Computed values

## the gas-phase dissociative electron attachment e⁻ + WO2H(OiPr) → W(O)H(OiPr)⁻ + O
PBE0-D3(BJ)//ωB97X-D3(BJ) results
remark: not checked against measurements
0 K thermochemical threshold energy: 6.33 eV

## gaseous TiCl3Br, name: bromotrichlorotitanium
CCSD(T)//ωB97X-D3(BJ) results
remark: not checked against measurements; a large triples correction
vertical electron affinity EA_v: 2.25 eV
electron affinity (adiabatic): 2.75 eV
anion vertical detachment energy: 3.14 eV

## Nb2B3 (space group Cmcm), r2SCAN structure, axes c < a < b
r2SCAN+SOC + Boltzmann transport with a constant relaxation time results
remark: the same calculation in r2SCAN missed its lab check on Hall coefficients for a constant mean free path
ordinary R$_H$ at 295 K (H ∥ a, low-field limit, negative if electron-like): -1.09 ×10⁻¹⁰ m³/C
weak-field ordinary Hall coefficient at 295 K with the magnetic field along the b axis: -0.671 ×10⁻¹⁰ m³/C
ordinary Hall coefficient R$_0$ in the low-field limit (T = 295 K, H ∥ c, negative for electrons): -2.42 ×10⁻¹⁰ m³/C
direction-averaged ordinary low-field Hall coefficient R$_H$ at 295 K (negative for electrons): -1.39 ×10⁻¹⁰ m³/C

## fluorinated wurtzite ZnO(10-10), with 11.9 F per nm², band of the antisymmetric Zn-F stretch of F bonded to three Zn (mixed with the skeletal bend at Zn bonded to four F and O; skeletal bend at Zn bonded to two F and two O; 12 modes per cell), cell area 1.3 nm²
r2SCAN+rVV10 results
remark: such values missed their lab check in r2SCAN+rVV10; less sure, as it couples to atoms that were held
ν̃_harm of the band's lowest-wavenumber component: 318 cm⁻¹
position of the band's highest-lying mode in the harmonic approximation: 418 cm⁻¹
harmonic wavenumber ν̃ probed by a surface-normal electric field: 330 cm⁻¹
infrared absorption wavenumber (harmonic approx., in-plane field): 378 cm⁻¹

## bare NiAl(110), surface Al atom (bonded to 6 Ni and 4 Al, and to I of the adsorbate; 0.1 Å below the adsorbate-free surface's top heavy atom; one of 4 alike) beside reacted SiI4 (split into Si (on Al and Ni) and 4 × I (on Al and Ni)), coverage 1.08 per nm²
r2SCAN on r2SCAN+rVV10 geometries results
remark: other products may be lower
initial-state Bader charge of Al (no core hole): 1.68 e
final-state Bader charge of Al, including the core-hole charge: 0.05 e
highest minus lowest initial-state Al 2p3/2 core-level shift (CLS) among like atoms: 0.21 eV

## one Na adatom on freestanding perfect 1H-MoS$_2$ monolayer with the in-plane lattice expanded by 4% biaxially
RPBE on r2SCAN+rVV10 geometries results
remark: the same calculation in r2SCAN+rVV10 missed its lab check
binding energy at the most stable site, relative to the free atom (positive = bound): 1.48 eV
saddle-point energy for passing through, measured from the free-atom limit: 4.26 eV

## one Na interstitial in organosilicate glass (SiCOH) with one CH3 per Si, q = +1, cell-to-cell mean
HSE06 on r2SCAN geometries results
remark: not checked against measurements; the glass is a bond-switching model
effective migration barrier over 10 Å, measured from the lowest site: 0.75 eV

## Ge-Ge scission by H2O(l) (Ge model cluster: GeH(GeH$_3$)(OH)-GeH$_3$), adduct-free direct route in pure H₂O, 3 explicit waters in addition to the reactants
ωB97M-V/C-PCM//B3LYP-D4 results
remark: this method missed its lab check; in ωB97M-V/SMD it lies below a neighboring minimum, so is no barrier from that side
Gibbs free energy change from the isolated reactants to the second transition state (hydrogen transfer) at 25 °C: 130.8 kJ mol⁻¹